First-principles data

DFT (PBEsol) gives Si3C [R3m] (at 10 GPa) a density of states within about 0.2 eV of the Fermi level of 0.238 states/eV per atom, a mean Fermi velocity of 9.295 10⁵ m/s, a Drude plasma energy (mean over directions) of 6.699 eV, a Drude plasma energy (in the basal plane) of 6.912 eV, a Drude plasma energy (along c) of 6.250 eV and a resistivity times mean free path, ρλ (mean over directions) of 10.99 10⁻¹⁶ Ω m².
MS1 gives Sn3C2Ge [Imm2] (remark: doubtful: it includes the strain energy of another functional's geometry) a formation energy of 0.73 eV/atom.
rVV10 gives S6TaZr2 [No. 164] (at the lattice parameters of TaZr2Se6) a lowest optical phonon at the zone centre (negative if imaginary) of 11.74 cm⁻¹.
r2SCAN meta-GGA gives B2Co2MnNi [No. 42] (under +0.75% shear between [001] and [100]) (remark: without LO-TO splitting) a highest zone-center phonon frequency of 575 cm-1.
HSE06 hybrid DFT predicts that H6LuOs [No. 166] has a density of states within about 0.2 eV of the Fermi level of 0.039 states/eV per atom and a spin polarisation near the Fermi level of -55.43 %.
optPBE-vdW predicts that HgSe6Zn5 [No. 21] has a formation energy of -0.61 eV/atom.
MACE-MPA-0 (machine-learned potential) predicts that KSbS [P21/m] (remark: without LO-TO splitting) has a highest zone-center phonon frequency of 356 cm-1.
optB88-vdW gives PtSi2 [No. 58] a density of states within about 0.2 eV of the Fermi level of 0.330 states/eV per atom.
rMS-RPBEl gives Ba3Ca [No. 225] a formation energy of 0.02 eV/atom.
DFT (PBEsol) predicts that KLiTe2Zn [No. 156] (remark: doubtful) has a static dielectric constant of 10.3.
HSE06 hybrid DFT predicts that Co5Mo [No. 65] (at the lattice parameters of MoPd5) (remark: doubtful: the cell isn't fully relaxed) has a density of states within about 0.2 eV of the Fermi level of 0.397 states/eV per atom, a spin polarisation near the Fermi level of -27.16 % and a largest spin moment on one atom of 2.345 μB.
DFT (PBEsol) gives Be5Pt [No. 216] (under +2.25% shear between [001] and [110]) a lowest optical phonon at the zone centre (negative if imaginary) of 271.4 cm⁻¹.